Calculated properties

[transition-state theory on r2SCAN+rVV10] amorphous SiO₂ with 4.1×10¹⁴ OH/cm², Mo(C6H6)2 adsorbed on a full inhibitor layer of bis(dimethylamino)dimethylsilane (bound by SiMe2(NMe2)2 + H* → SiC4H12N* + C2H7N; 2.1 per nm²), 10 Pa gas pressure, 1.45 nm² cell (remark: not checked against measurements; a structure isn't fully relaxed; one patch of a glass that a learned potential made; the slab has a lower form; with estimated vibrations): log10(equilibrium coverage) of the molecularly adsorbed species at 250 °C, as a fraction of sites and with reactions neglected = -6.5